DFT results

clean Ir(111), ordered monolayer of the alkyne C12H5F17 (R-C≡CH → RCC* + ½ H2, R = 1H,1H,2H,2H-perfluorodecyl), 3.14 × 10¹⁴ molecules/cm², 2 per cell / rev-vdW-DF2 (remark: this kind of calculation missed its lab check) / monolayer thickness (from the uncoated surface's top atom to the molecules', not counting H): 12.9 Å
cubic Y2O3 (space group Ia-3), Sb migration by the interstitial mechanism, path: the lowest for long-range travel, charge -1 / r2SCAN (remark: a rival form or path lies close; not checked against measurements) / migration volume (positive if pressure raises the barrier): -1.9 Å³ / slope of the migration barrier with tensile biaxial strain in the (001) plane (minimum over orientations): -128 meV/% / slope of the migration barrier with tensile biaxial strain in the (001) plane (maximum over orientations): 212 meV/% / slope of the migration barrier with tensile strain under uniaxial stress along [110] (minimum over orientations): -136 meV/% / slope of the migration barrier with tensile strain under uniaxial stress along [110] (maximum over orientations): 172 meV/%
Cl adsorbed on clean Rh(111), coverage 4.0 nm⁻², removal of one surface atom as RhCl3(g), lateral cell area of 0.75 nm² / rev-vdW-DF2//r2SCAN+rVV10 (remark: not checked against measurements; an upper bound; its electronic state is in doubt; r2SCAN+rVV10's magnetism here may be an artefact) / removal energy (at the easiest site found, with any ligands taken from the surface): 7.81 eV
non-crystalline In-Zn oxide of metal composition In:Zn = 1:3, O atom (bonded to 1 In and 3 Zn at 1.98 to 2.06 Å), undefected host, quenched structure no. 7 / r2SCAN (remark: such values missed their lab check; a learned potential made the glass; the sign means little, as η is near 1) / quadrupole coupling C_Q of ¹⁷O: 1.32 MHz / field-gradient asymmetry η: 0.96
Ti(OiPr)4 adsorbed on a free monolayer of WS2, adsorbed without dissociation, 0.72/nm² / RPBE-D3//r2SCAN+rVV10 (remark: not checked against measurements) / adsorption energy (negative if bound): -1.06 eV
Li atom occupying an Cu site in amorphous Cu50Zr50, mean of the per-site values / PBEsol on r2SCAN geometries (remark: not checked against measurements; a learned potential made the glass; only 1 site gave a value; sites were chosen for an easy hop of the host's atom) / binding energy to a neighbouring Cu vacancy (positive if they attract): 0.06 eV
fluorinated monoclinic HfO2(001) surface with 7.6 bridging F atoms per nm², C atom (bonded to H and 2 C; one of 5 alike) of intact adsorbed aniline, adsorption density 0.95 nm⁻² / PBEsol ΔSCF on r2SCAN+rVV10 geometries (remark: its lab check passed, but had no case like this; one of several forms of this termination; the surface is metastable, as it has a lower form) / core-level C 1s binding energy (from the vacuum level of the adsorbate-free surface, calibrated to one measured line): 290.17 eV
CoSi2 (space group Fm-3m), randomly placed Zn atoms on Co sites, 5.8 per 100 lattice sites, or 17% of the Co sites / PBEsol / typical distance from Zn to the nearest Zn: 3.80 Å / typical distance from Zn to the nearest Co: 3.77 Å / typical distance from Zn to the nearest Si: 2.40 Å / typical distance from Co to the nearest Co: 3.78 Å / typical distance from Co to the nearest Si: 2.26 Å / typical distance from Si to the nearest Si: 2.59 Å
amorphous phase of In-Ga-Zn-O with 4:1:1 cation stoichiometry, Zn atom (neighbours O at 1.92, 2.06 and 2.13 Å; H at 1.56 Å; nearest metal Ga at 2.93 Å; 1.56 Å from the defect) at interstitial H (charge -1; as H on metal; nearest metals Zn at 1.6 Å, In at 2.4 Å, Ga at 2.9 Å, In at 3.0 Å and In at 3.0 Å) / LAK ΔSCF on r2SCAN geometries (remark: not checked against measurements; a learned potential made the glass; usually not the lowest form at this charge; without the cell's charged background, about 0.2 eV higher per unit of positive charge) / core-level Zn 2p binding-energy shift (relative to its element's mean in the defect-free film): -0.18 eV
W(NtBu)2(NMe2)2 adsorbed on bare GaN(10-10), adsorbed without dissociation, 0.55/nm² / RPBE-D3//r2SCAN+rVV10 (remark: not checked against measurements) / adsorption energy (negative if bound): -3.67 eV
first transition state of OH⁻-induced aqueous scission of the Si-Si bond in SiH(SiH3)2-SiH3, a silicon cluster model, 1 further explicit water, etchant at 1 mol/L, associative path; at this point: Si-O forms / B3LYP-D4/C-PCM / Si-Si distance (bond to the leaving group): 2.336 Å / magnitude of the imaginary frequency: 105 cm-1 / Si-O distance (forming bond): 2.256 Å / angle between the forming bond and the bond to the leaving group: 81 degrees
B and Lu co-doped wurtzite AlN (4.17% and 4.17% of cation sites, respectively), fully relaxed, one Al44B2Lu2N48 SQS, uniform switching through the layered hexagonal (P6_3/mmc) structure / PBEsol (remark: the same calculation in r2SCAN+rVV10 missed its lab check; real films switch at far lower fields) / intrinsic coercive field from the path's steepest slope (forward): 28.3 MV/cm / intrinsic coercive field from the path's steepest slope (backward): 28.5 MV/cm
formerly bare NbN(100) after exchanging 10.3 N per nm² for F at 3 F per N, reaction N(surface) + 3 HF(g) → 3 F(surface) + NH3(g), lateral cell area of 0.78 nm² / r2SCAN+rVV10 (remark: not checked against measurements; a rebuilt layer, which a real surface needn't reach; the slab may be too thin) / mean reaction energy (from zero up to this coverage): -2.84 eV / mean reaction energy (from 7.7 per nm² up to this coverage): -1.55 eV
a-SiO2 terminated by OH at an areal density of 4.1 nm⁻², band of the Si-O stretch of O bonded to Hf and Si (mixed with the symmetric Hf-O stretch of O bonded to Hf and Si; the higher in wavenumber of 2 such; one mode per cell) at the reacting site after the step O-H* + O-HfBr3* → (O)2HfBr2* + HBr (earlier: HfBr4 binds at O-H and loses Br as HBr), lateral cell size 1.5 nm² / PBEsol (remark: such values missed their lab check in r2SCAN+rVV10; one small patch, and a learned potential made the glass; the product may have lower forms) / harmonic wavenumber: 1057 cm-1
amorphous organosilicate dielectric (SiCOH) containing one -CH3 group per silicon atom (simulated as Si22C22O33H66), reaction Si-CH3 + CH3OH → Si-OCH3 + CH4 of one molecule with one Si-CH3 bond, single typical site: bond length 1.84 Å, Si under attack with 3 O and 1 C neighbors, departing C with 3 H and 1 Si neighbors and angles to the bond of 110°, 111° and 113° / PBE0-D3(BJ) on r2SCAN+rVV10 geometries (remark: not checked against measurements; the glass is a bond-switching model) / energy of the molecule beside the bond before it reacts (relative to the free gas and the empty glass): -0.19 eV
non-crystalline In-Ga oxide of metal composition In:Ga = 2:1, O atom (bonded to 2 In and 1 Ga; 2.82 Å from the defect) at an O vacancy (charge +2; the missing O was bonded to 4 In; nearest metals In at 2.1 Å, In at 2.2 Å, In at 2.4 Å, In at 2.7 Å and In at 3.2 Å) / HSE06 on r2SCAN geometries (remark: such values missed their lab check; a learned potential made the glass; the sign means little, as η is near 1) / quadrupole coupling C_Q of ¹⁷O: -5.55 MHz
dissociation of adsorbed IrCl(CO)3 into adsorbed Ir(CO)3 and adsorbed Cl on the Si-terminated (011) surface of IrSi (b < a < c setting) precovered with 7.6 I per nm², simulation cell of 1.57 nm² in the surface plane / rev-vdW-DF2 (remark: this method missed its lab check on clean surfaces' barriers; the saddle has no imaginary mode on a rigid slab; the layer rearranges into a higher form than its reference, and a lower one may exist; it binds differently on the clean surface) / energy of the transition state less that on the clean surface, both relative to the gas: 4.32 eV
bare Cu(111), C atom (bonded to H, 2 C and Sc; one of 10 alike) of intact adsorbed ScCp3, coverage 1.14 per nm² / r2SCAN ΔSCF on r2SCAN+rVV10 geometries (remark: not checked against measurements; partly dissociated, with a bond stretched by over 18%; a charge-transfer final state, so the main line may lie higher) / core-level C 1s binding-energy shift (relative to C bonded to H, 2 C and Sc in gaseous ScCp3, after adding the adsorbate-free surface's work function): 0.08 eV / final-state (screening) part of the C 1s shift (relative to C bonded to H, 2 C and Sc in gaseous ScCp3, after adding the adsorbate-free surface's work function): -1.62 eV
A-type La2O3, Sr_La center, spin-polarized, total moment 2 μB at charge state +1 and 1 μB at charge state 0 / DD-r2SCAN (remark: the same atoms are lower as another defect; from an extrapolated curve; such values missed their lab check) / relaxation energy (charge +1, from the geometry of charge 0): 1.05 eV / Huang Rhys factor (charge +1, from the geometry of charge 0): 41
alpha-Al2O3 (space group No. 167), Si_Al–C_Al center, charge -1, C1 symmetry, local vibrational mode: the 3rd highest of 5 / PBEsol at r2SCAN's lattice (remark: its lab check passed, but had no case like this) / harmonic wavenumber: 990 cm-1
amorphous In-Ga oxide (In:Ga = 1:5), Ga atom (bonded to 4 O; to 5 O without the defect; 3.40 Å from the defect) at an O vacancy (charge +2; the missing O was bonded to 1 In and 2 Ga; nearest metals In at 1.9 Å, Ga at 2.0 Å, Ga at 2.6 Å, Ga at 2.7 Å and In at 3.3 Å) / HSE06 on r2SCAN geometries (remark: such values missed their lab check; a learned potential made the glass; includes a lasting rearrangement of the glass) / quadrupole coupling C_Q of ⁷¹Ga: -19.7 MHz
zinc blende ZnO co-doped with 25% Li and 25% In on the cation sites, stress-free, Zn24Li12In12O48 SQS supercell, one configuration / r2SCAN+rVV10 (remark: the same calculation in HSE06 missed its lab check) / theoretical band gap (counting any defect levels): 0.7 eV
dissociation of adsorbed SiClI into adsorbed SiI and Cl on the Si/Ti-terminated Ti5Si3(0001) surface / rev-vdW-DF2 (remark: not checked against measurements; the program warned about an electronic state) / reaction energy (each species adsorbed separately): -0.95 eV
aqueous Si-Ge scission with NH2O⁻ as the etching species (Si(GeH3)3-GeH3 cluster for SiGe), explicit solvation by 3 further H2O, 1 mol dm⁻³ etchant, by an associative mechanism / PBE0-D3(BJ)/SMD//B3LYP-D4 (remark: this method missed its lab check) / Gibbs energy of the reactant complex relative to the separated reactants (25 °C): 25.6 kJ/mol / Gibbs energy of the first transition state relative to the separated reactants (Si-O forms, 25 °C): 41.7 kJ/mol / Gibbs energy of the first intermediate relative to the separated reactants (adduct, 25 °C): 17.4 kJ/mol / Gibbs energy of the second intermediate relative to the separated reactants (with the bond broken and a new group on the center, 25 °C): 45.5 kJ/mol / Gibbs energy of the third transition state relative to the separated reactants (H transfer, 25 °C): 82.6 kJ/mol / Gibbs energy of the product complex relative to the separated reactants (25 °C): -8.2 kJ/mol